First-principles data

HfZrRh$_4$Zn$_2$ (space group #123) / r²SCAN / volume-normalised absorption cross-section of a small spherical particle in water over 400–700 nm 15 μm²/μm³ / volume-normalised absorption cross-section of a small spherical particle in water over 700–1350 nm 4.3 μm²/μm³
Zr2ZnIn5 (space group Pbam) / r²SCAN / volume-normalised absorption cross-section of a small spherical particle in water over 400–700 nm 12 μm²/μm³ / volume-normalised absorption cross-section of a small spherical particle in water over 700–1350 nm 7.0 μm²/μm³
NiRu$_5$Ga$_6$ (space group #71) / r²SCAN / volume-normalised absorption cross-section of a small spherical particle in water over 400–700 nm 17 μm²/μm³ / volume-normalised absorption cross-section of a small spherical particle in water over 700–1350 nm 9.5 μm²/μm³
Y$_3$Se$_4$ (space group #12) / r2SCAN+rVV10 / volume-normalised absorption cross-section of a small spherical particle in water over 400–700 nm 2.6 μm²/μm³ / volume-normalised absorption cross-section of a small spherical particle in water over 700–1350 nm 20 μm²/μm³
Rh$_2$Ir (space group #164) / r²SCAN / volume-normalised absorption cross-section of a small spherical particle in water over 400–700 nm 6.5 μm²/μm³ / volume-normalised absorption cross-section of a small spherical particle in water over 700–1350 nm 1.6 μm²/μm³
AuInTe (space group #156) / r2SCAN+rVV10 / volume-normalised absorption cross-section of a small spherical particle in water over 400–700 nm 13 μm²/μm³ / volume-normalised absorption cross-section of a small spherical particle in water over 700–1350 nm 4.1 μm²/μm³
Sc4GaC2S (space group P-6m2) / r²SCAN / volume-normalised absorption cross-section of a small spherical particle in water over 400–700 nm 18 μm²/μm³ / volume-normalised absorption cross-section of a small spherical particle in water over 700–1350 nm 5.5 μm²/μm³
La$_4$PTe$_3$ (space group #166) / r2SCAN+rVV10 / volume-normalised absorption cross-section of a small spherical particle in water over 400–700 nm 11 μm²/μm³ / volume-normalised absorption cross-section of a small spherical particle in water over 700–1350 nm 24 μm²/μm³
BiO2 (space group I41/amd) / r²SCAN / volume-normalised absorption cross-section of a small spherical particle in water over 400–700 nm 5.8 μm²/μm³ / volume-normalised absorption cross-section of a small spherical particle in water over 700–1350 nm 29 μm²/μm³
Zr$_3$Zn$_5$ (space group #63) / r²SCAN / volume-normalised absorption cross-section of a small spherical particle in water over 400–700 nm 19 μm²/μm³ / volume-normalised absorption cross-section of a small spherical particle in water over 700–1350 nm 5.2 μm²/μm³
PuGa$_2$ (space group #191) / r²SCAN / volume-normalised absorption cross-section of a small spherical particle in water over 400–700 nm 13 μm²/μm³ / volume-normalised absorption cross-section of a small spherical particle in water over 700–1350 nm 6.3 μm²/μm³
CuGa2Se4 (space group I-42m) / r²SCAN / volume-normalised absorption cross-section of a small spherical particle in water over 400–700 nm 3.7 μm²/μm³ / volume-normalised absorption cross-section of a small spherical particle in water over 700–1350 nm 15 μm²/μm³
Hf4TiRh5 (space group P4/mmm) / r²SCAN / volume-normalised absorption cross-section of a small spherical particle in water over 400–700 nm 18 μm²/μm³ / volume-normalised absorption cross-section of a small spherical particle in water over 700–1350 nm 7.1 μm²/μm³
Ba$_2$Mg$_4$In$_3$Ga (space group #115) / r²SCAN / volume-normalised absorption cross-section of a small spherical particle in water over 400–700 nm 18 μm²/μm³ / volume-normalised absorption cross-section of a small spherical particle in water over 700–1350 nm 8.8 μm²/μm³
ZrMn$_4$Al (space group #216) / r²SCAN / volume-normalised absorption cross-section of a small spherical particle in water over 400–700 nm 14 μm²/μm³ / volume-normalised absorption cross-section of a small spherical particle in water over 700–1350 nm 3.5 μm²/μm³
Hf$_2$CuSi$_4$ (space group #63) / r²SCAN / volume-normalised absorption cross-section of a small spherical particle in water over 400–700 nm 11 μm²/μm³ / volume-normalised absorption cross-section of a small spherical particle in water over 700–1350 nm 4.2 μm²/μm³
Zr$_5$SnSb$_2$ (space group #140) / r²SCAN / volume-normalised absorption cross-section of a small spherical particle in water over 400–700 nm 15 μm²/μm³ / volume-normalised absorption cross-section of a small spherical particle in water over 700–1350 nm 6.0 μm²/μm³
Sm2BiO2 (space group I4/mmm) / r²SCAN / volume-normalised absorption cross-section of a small spherical particle in water over 400–700 nm 23 μm²/μm³ / volume-normalised absorption cross-section of a small spherical particle in water over 700–1350 nm 6.7 μm²/μm³
CaLaAu2 (space group Amm2) / r²SCAN / volume-normalised absorption cross-section of a small spherical particle in water over 400–700 nm 34 μm²/μm³ / volume-normalised absorption cross-section of a small spherical particle in water over 700–1350 nm 5.7 μm²/μm³
Ni$_9$GeAs$_2$ (space group #123) / r²SCAN / volume-normalised absorption cross-section of a small spherical particle in water over 400–700 nm 18 μm²/μm³ / volume-normalised absorption cross-section of a small spherical particle in water over 700–1350 nm 2.2 μm²/μm³
Ag$_5$AtF$_4$ (space group #12) / r²SCAN / volume-normalised absorption cross-section of a small spherical particle in water over 400–700 nm 5.8 μm²/μm³ / volume-normalised absorption cross-section of a small spherical particle in water over 700–1350 nm 2.0 μm²/μm³
AlB2-type ThAl$_2$ / r²SCAN / volume-normalised absorption cross-section of a small spherical particle in water over 400–700 nm 12 μm²/μm³ / volume-normalised absorption cross-section of a small spherical particle in water over 700–1350 nm 3.9 μm²/μm³
ThZn3Ga (space group I4mm) / r²SCAN / volume-normalised absorption cross-section of a small spherical particle in water over 400–700 nm 12 μm²/μm³ / volume-normalised absorption cross-section of a small spherical particle in water over 700–1350 nm 4.4 μm²/μm³
CaPt2Si (space group P6222) / r²SCAN / volume-normalised absorption cross-section of a small spherical particle in water over 400–700 nm 17 μm²/μm³ / volume-normalised absorption cross-section of a small spherical particle in water over 700–1350 nm 7.0 μm²/μm³
RaCeMn$_2$O$_5$ (space group #123) / r2SCAN+U / volume-normalised absorption cross-section of a small spherical particle in water over 400–700 nm 3.0 μm²/μm³ / volume-normalised absorption cross-section of a small spherical particle in water over 700–1350 nm 14 μm²/μm³
CuS (space group #216) / r²SCAN / volume-normalised absorption cross-section of a small spherical particle in water over 400–700 nm 63 μm²/μm³ / volume-normalised absorption cross-section of a small spherical particle in water over 700–1350 nm 2.8 μm²/μm³
Ca$_2$LaNi$_4$In$_2$ (space group #12) / r²SCAN / volume-normalised absorption cross-section of a small spherical particle in water over 400–700 nm 22 μm²/μm³ / volume-normalised absorption cross-section of a small spherical particle in water over 700–1350 nm 6.7 μm²/μm³
Ca$_2$Rh$_4$SnGe$_3$ (space group #115) / r²SCAN / volume-normalised absorption cross-section of a small spherical particle in water over 400–700 nm 25 μm²/μm³ / volume-normalised absorption cross-section of a small spherical particle in water over 700–1350 nm 5.4 μm²/μm³
Sr$_{10}$As$_4$O$_3$ (space group #139) / r2SCAN+rVV10 / volume-normalised absorption cross-section of a small spherical particle in water over 400–700 nm 3.3 μm²/μm³ / volume-normalised absorption cross-section of a small spherical particle in water over 700–1350 nm 22 μm²/μm³
Y$_2$MnAuC (space group #123) / r²SCAN / volume-normalised absorption cross-section of a small spherical particle in water over 400–700 nm 20 μm²/μm³ / volume-normalised absorption cross-section of a small spherical particle in water over 700–1350 nm 8.4 μm²/μm³
Ba$_2$AgAu$_4$Sn$_3$ (space group #115) / r²SCAN / volume-normalised absorption cross-section of a small spherical particle in water over 400–700 nm 22 μm²/μm³ / volume-normalised absorption cross-section of a small spherical particle in water over 700–1350 nm 6.9 μm²/μm³
CrAs (space group P63/mmc) / r²SCAN / volume-normalised absorption cross-section of a small spherical particle in water over 400–700 nm 10 μm²/μm³ / volume-normalised absorption cross-section of a small spherical particle in water over 700–1350 nm 6.4 μm²/μm³